Calculated properties

compound	case	method	remark	result
dissociation of adsorbed CH2CNHCH into adsorbed CH2CNHC and H on Co(0001)	-	RPBE//rev-vdW-DF2	-	activation barrier relative to the adsorbed reactant 0.70 eV
gas-phase dissociative ionization e⁻ + Mo(NtBu)2H → Mo(NtBu)2 + H⁺ + 2 e⁻	-	ωB97M-V//ωB97X-D3(BJ)	not checked against measurements; a ground state's spin is unsure	thermochemical threshold at 0 K 16.59 eV
clean (0001) surface of β-Si3N4	F atom (in F4W; bonded to W, and to Si of the surface) of reacted WF6 (split into F4W (on N and Si) and 2 × F (on Si)), areal coverage of 0.67 per square nanometer	r²SCAN ΔSCF on r²SCAN+rVV10 geometries	not checked against measurements; the surface is metastable, as it has a lower form; other products may be lower	F 1s core-level shift (CLS) from the line of F bound to W in gas-phase WF6 -0.02 eV; initial-state part of BE(F 1s) − BE(1s of W-bonded F in WF6 gas) 0.88 eV; final-state contribution to the F 1s core-level shift relative to F bonded to W in gas-phase WF6 -0.90 eV
the gas-phase reaction SnF3Cl → SnF2Cl + F	-	a collision-limit estimate on ωB97M(2)//PBE0-D3(BJ)	not checked against measurements	log10 of the upper limit to the high-pressure-limit rate constant (s⁻¹) at 200 °C -32.1; log10 of the upper limit to the high-pressure-limit rate constant (s⁻¹) at 300 °C -23.4; log10 of the upper limit to the high-pressure-limit rate constant (s⁻¹) at 400 °C -17.3
amorphous 1:1:2 indium-gallium-zinc oxide	11 O atoms (those within 4 Å of the defect) at an O vacancy (charge 0; the missing O was bonded to 2 In and 2 Zn; nearest metals Zn at 1.7 Å, In at 1.8 Å, In at 2.5 Å, Zn at 2.6 Å and Zn at 3.5 Å)	r2SCAN	not checked against measurements; a learned potential made the glass	mean O 1s binding energy shift in the initial-state approximation, relative to the same atoms without the defect -0.03 eV
hydrogen-covered silicon (110) surface	reaction Si3H8(g) + H* → SiH3* + Si2H6(g) (exchange with a surface group; the molecule's Si atom gives one of its own H atoms to the leaving group, and takes the surface's) at a surface Si atom, 1.25 nm² surface cell	transition-state theory on ωB97M-V//r²SCAN+rVV10 with a CCSD(T) cluster correction	not checked against measurements	lg(k/s⁻¹), adsorbed state → TS, at 800 °C 3.4; lg(k/s⁻¹), adsorbed state → TS, at 1000 °C 4.8
gas-phase reaction Al(CH3CH(CH3)O)(CH3)2 + Si(OH)(OSiH3)3 → Al(OSi(OSiH3)3)(CH3CH(CH3)O)(CH3) + CH4	second reactant: a molecular model of a lone silanol; surface modeled: silica	ωB97M-V//ωB97X-D3(BJ)	not checked against measurements; the new group bends back onto the metal, which a surface may not allow	ΔH of reaction at 298 K -181.2 kJ mol⁻¹; reaction Gibbs free energy (T = 100 °C, p = 1 bar) -137.4 kJ mol⁻¹; reaction Gibbs free energy (T = 200 °C, p = 1 bar) -126.4 kJ mol⁻¹; reaction Gibbs free energy (T = 300 °C, p = 1 bar) -115.3 kJ mol⁻¹; reaction Gibbs free energy (T = 400 °C, p = 1 bar) -104.3 kJ mol⁻¹
α-cristobalite SiO2(101) with 4.9 single silanols per nm²	C atom (bonded to 2 H, C and Al; C-C 1.54 Å, C-Al 2.00 Å; one of 2 alike) of intact adsorbed Al(iBu)3, coverage 0.61 per nm²	r²SCAN on r²SCAN+rVV10 geometries	-	ground-state partial charge on C from Bader analysis -0.63 e; Bader atomic charge q(C) in the core-hole final state, hole charge counted -1.32 e; increase in the adsorbate's Bader electron population with the core hole (an overestimate of the charge transfer) 0.07
gas-phase reaction ZrMeCl3 → ZrMeCl2 + Cl	-	PBE0-D3(BJ)	not checked against measurements	bond dissociation enthalpy, ΔH_298 494.4 kJ mol⁻¹; reaction entropy at 298 K and 1 bar 150 J/(mol K)
F adsorbed on the clean m-WO3(001) surface	surface concentration 0.92E14 cm-2	RPBE-D3//r²SCAN+rVV10	not checked against measurements; a self-trapped state could be lower; the gap nearly closes, so it's sensitive to the cell and method	adsorbate binding energy E_b (more negative = stronger binding) -1.40 eV; adsorption energy relative to ½ F2 -0.42 eV
initially clean diamond(100)-(2×1) with symmetric dimers after adsorption of 23.7 H atoms per nm²	reaction 1/2 H2(g) → H(surface), 1.01 nm² surface cell	r²SCAN+rVV10	this method missed its lab check on metals; a rebuilt layer, which a real surface needn't reach; r2SCAN+rVV10's magnetism here may be an artefact	mean energy change of the reaction on going from zero to this coverage -1.35 eV; interval-averaged reaction energy (coverage from 19.8/nm² to the current coverage) -0.21 eV
single gas-phase pair of neutral Zr and Xe atoms	lowest-energy electronic solution found	scalar-relativistic r²SCAN	-	energy of the highest occupied orbital at an internuclear distance of 1.4 Å -3.55 eV; energy of the highest occupied orbital at an internuclear distance of 1.5 Å -3.77 eV; energy of the highest occupied orbital at an internuclear distance of 1.6 Å -3.29 eV; energy of the highest occupied orbital at an internuclear distance of 1.8 Å -3.08 eV; energy of the highest occupied orbital at an internuclear distance of 2 Å -3.17 eV; energy of the highest occupied orbital at an internuclear distance of 2.2 Å -2.87 eV